N_{O} in O4SiZr in I41/amd (charge +3, spin 1, about C1 symmetry, nucleus: Zr with 8 O at 2.02 to 2.71 Å, 3.68 Å from the atom with the most spin) was studied in HSE06 (remark: this charge is never the stable one; a lower, rearranged state exists; the isotropic part lacks core polarization), where its ⁹¹Zr anisotropic hyperfine coupling constant b (A∥ = a + 2b) equals -0.58 MHz.
Within DD-PBE0 on HSE06 geometries, the (N_{O}–Y_{Zr}) defect complex in monoclinic O2Zr in P21/c (charge -1, spin 1/2, on the O site with 4 Zr at a mean 2.21 Å, about C1 symmetry, nucleus: Zr with 6 O at 2.07 to 2.25 Å and 1 N at 2.25 Å, 2.25 Å from the atom with the most spin) (remark: this charge is never the stable one; the isotropic part lacks core polarization) is found to have a ⁹¹Zr anisotropic hyperfine coupling constant b (A∥ = a + 2b) of 0.71 MHz.
The (Zr_{Hf}–Cu_{i}) defect complex in monoclinic HfO2 (charge 0, spin 1/2, about C1 symmetry, nucleus: Zr with 7 O at 2.10 to 2.32 Å and 1 Cu at 2.55 Å, part of the defect and with the most spin) was studied in DD-PBE0 on HSE06 geometries (remark: hardly checked against measurements for such a metal; this charge is never the stable one; the orbital term is left out, and may be large; the isotropic part lacks core polarization), where its ⁹¹Zr anisotropic hyperfine coupling constant b (A∥ = a + 2b) equals -13.3 MHz.
Mg on Hf's site next to N on O's site in HfZrO4 in Pc (polar orthorhombic phase, Hf and Zr in alternate (001) planes, charge +2, spin 1/2, on the O site with 2 Hf and 1 Zr at a mean 2.11 Å, about C1 symmetry, nucleus: Zr with 7 O at 2.09 to 2.29 Å, 3.02 Å from the atom with the most spin) was studied in DD-PBE0 on HSE06 geometries (remark: the isotropic part lacks core polarization), where its ⁹¹Zr anisotropic hyperfine coupling constant b (A∥ = a + 2b) equals -3.40 MHz.
Within HSE06, the (C_{Si}–Zr_{Si}) defect complex in low quartz (O2Si) (charge +1, spin 1/2, about C1 symmetry, nucleus: Zr with 4 O at 1.90 to 2.07 Å, part of the defect, 2.98 Å from the atom with the most spin) (remark: the isotropic part lacks core polarization) is found to have a ⁹¹Zr anisotropic hyperfine coupling constant b (A∥ = a + 2b) of -0.08 MHz.